First-principles data

trigonal GaSnAsO6 (space group #163), temperature: 300 K / r2SCAN / 50% quantile of the κL-weighted phonon frequency distribution for a 100 nm grain size 119 cm⁻¹ / 90% quantile of the κL-weighted phonon frequency distribution for a 100 nm grain size 266 cm⁻¹
tetragonal CuIn3Sb2Te2 (space group #115) / r2SCAN with spin–orbit coupling (remark: The undoped crystal's own electrons and holes change the coefficient by 10 μV/K or more up to 10¹⁹ per cm³ at 300 K, up to 10¹⁹ at 600 K and up to 10²⁰ at 900 K, and the second set's often at heavier doping and lower temperature too. Those values, of which some even have their sign reversed, hang on the gap, and on giving electrons and holes the same relaxation time. r2SCAN usually makes a gap too narrow) / Seebeck coefficient at zero doping and 300 K with 1/τ(E) ∝ DOS(E) -24 μV/K / Seebeck coefficient at zero doping and 600 K with 1/τ(E) ∝ DOS(E) -11 μV/K / Seebeck coefficient at zero doping and 900 K with 1/τ(E) ∝ DOS(E) -8 μV/K
Ca2As (space group I4/mmm) / r2SCAN+rVV10 (remark: without LO-TO splitting) / highest phonon wavenumber at q = 0 (without LO–TO splitting) 248 cm⁻¹
cotunnite-type calcium dihydride (space group #62) / r2SCAN (remark: without LO-TO splitting) / highest phonon wavenumber at q = 0 (without LO–TO splitting) 1168 cm⁻¹